First-principles data

Sr9Cu2Zn4O14 (space group C2/m), (001) facet, Zn-terminated, with O beneath by r2SCAN meta-GGA -> surface formation energy 0.9 J/m2
Ag2SnSeS2 (space group Cmc21), S antisite on the Se site (SSe), under the most favorable growth conditions for the defect by r2SCAN+rVV10 with HSE06 band edges -> energy of formation for net charge 0 with the electron chemical potential at the VBM 0.06 eV, energy of formation for net charge -1 with the electron chemical potential at the VBM 1.74 eV, energy of formation for net charge -2 with the electron chemical potential at the VBM 3.01 eV
ordered ZnTe0.75Se0.25 (space group P-43m), neutral vacancy on the Zn sublattice (VZn), Zn-rich conditions by r2SCAN+rVV10 -> unrelaxed E_form 2.90 eV
C18H12Lu2O14 (space group P-1), (110) surface, ending in half a plane of H2O2 over H, half a plane of H2O2 and 2 C, from the bulk band edges by r2SCAN+rVV10 -> conduction band minimum below the vacuum level 3.7 eV
Zr2TiSe6 (space group C2/m), (20-1) facet, terminated by 3 Se, with Zr2Ti beneath, from the bulk band edges by r2SCAN+rVV10 -> valence band maximum below the vacuum level 5.7 eV
orthorhombic BeSiN2 (space group Pna21), Fe-for-Be substitution (FeBe) by r2SCAN with HSE06 band edges -> no. of unpaired e⁻ (charge +2) 4, no. of unpaired e⁻ (charge +1) 5, no. of unpaired e⁻ (charge 0) 4, no. of unpaired e⁻ (charge -1) 3, no. of unpaired e⁻ (charge -2) 2
Cs2In2(Te4O10)(TeO3)2 (space group P-1), (012) facet, O-terminated, with a half layer of Te and Cs beneath, from the bulk band edges by r2SCAN meta-GGA -> conduction band minimum below the vacuum level 2.5 eV
LaCuOSe (space group P4/nmm), (001) facet, terminated by a half layer of Cu, with Se beneath, from the bulk band edges by HSE06 hybrid DFT -> conduction band minimum below the vacuum level 2.9 eV
Pt3V2S8 (space group Pbam), (010) facet, S-terminated, with Pt and S beneath, from the bulk band edges by r2SCAN meta-GGA -> valence band maximum below the vacuum level 5.5 eV
cuspidine (Ca4Si2O7F2), interstitial F (F_i), under the most favorable growth conditions for the defect by r2SCAN with HSE06 band edges -> ΔH_f (E_F = E_VBM + E_g/2) 0.64 eV
ordered In0.5Al0.5N (space group Pmc21), (110) facet, InAlN2-terminated, with InAlN2 beneath by r2SCAN meta-GGA -> surface formation energy 1.7 J/m2
ZnS (space group F-43m), W migration by the interstitial mechanism, zinc-blende, charge 0 by HSE06 hybrid DFT (remark: The program warned of excitonic_instability at the lowest form or on the highest hop, so an electronic state may not be the lowest; At the highest saddle the closed shell isn't the lowest electronic state; If the spin changes on the way, to 4 unpaired electrons, the barrier in r2SCAN could be as low as 0.61 eV; If the spin changes on the way, to 4 unpaired electrons, the barrier in HSE06 could be as low as 0.64 eV; If the spin changes on the way, to 2 unpaired electrons, the barrier in r2SCAN in the smaller cell could be as low as 0.98 eV) -> migration barrier for 3D percolation 1.50 eV
w-AlN, Ge-Li pair (GeAl–LiAl) by PBE0 -> (+/0) defect level above the top of the valence band 1.02 eV, (0/-) defect level above the top of the valence band 1.72 eV
Mg2CrRh5B2 (space group P4/mbm), (001) facet, Mg2CrB2-terminated, with 5 Rh beneath and, on the other side, terminated by 5 Rh, with Mg2CrB2 beneath by r2SCAN meta-GGA -> mean specific surface energy 2.39 J/m2, average of the principal surface stresses (mean of both faces, tension positive) 1.9 N/m
MgSeO3·2H2O (space group P21/c), (011) facet, terminated by OH (out of O2H), with 2 H, O (out of O2H) and O beneath by r2SCAN meta-GGA -> surface formation energy 0.3 J/m2
γ′-Ni3Ga, (111) facet, Ni3Ga-terminated, with Ni3Ga beneath by r2SCAN meta-GGA -> work function φ 4.8 eV